First-principles data

Formula  Space group  Functional  Remark  Result
NaAuSe  Cmme  N12  -  min. optical phonon freq. at Γ (imag. as negative) 47.00 cm^-1; average electronic part of the relative permittivity 5.372; long-wavelength refractive index n∞ averaged over polarisation directions 2.318
C8H18N2O4  C2/m  rVV10  -  min. optical phonon freq. at Γ (imag. as negative) -109.6 cm^-1
C10H15N3S8  P1  rVV10  -  min. optical phonon freq. at Γ (imag. as negative) 39.06 cm^-1
Cs4CrS4  I-42m  MACE-MPA-0+D3(BJ) (machine-learned potential)  -  min. optical phonon freq. at Γ (imag. as negative) 38.74 cm^-1
TaAu  Cmme  MACE-MPA-0 (machine-learned potential)  -  min. optical phonon freq. at Γ (imag. as negative) 27.77 cm^-1
GaAl4BSb6  P3m1  GGA-PBEsol  -  min. optical phonon freq. at Γ (imag. as negative) 31.37 cm^-1
InGaBi2  P3m1  GGA-PBEsol  -  min. optical phonon freq. at Γ (imag. as negative) 20.32 cm^-1
Y2OsNiGe4  Amm2  SevenNet-0 (machine-learned potential)  doubtful: it relaxed to a cell whose proportions differ from the given one's by over 8%  min. optical phonon freq. at Γ (imag. as negative) -43.75 cm^-1